Simulation summary

PtSe (P42/mmc), (102) surface; r2SCAN meta-GGA (remark: may be polar); surface energy: 0.85 J/m2
Zn₂Ag₄Zr₃(021) (No. 66); r2SCAN+rVV10; surface energy: 1.86 J/m2
Dy₂PbO₂(001) (No. 139); r2SCAN meta-GGA; surface energy: 1.20 J/m2
RhCaAs₂(101) (No. 62); r2SCAN+rVV10 (remark: perhaps lowered by a distortion); surface energy: 0.98 J/m2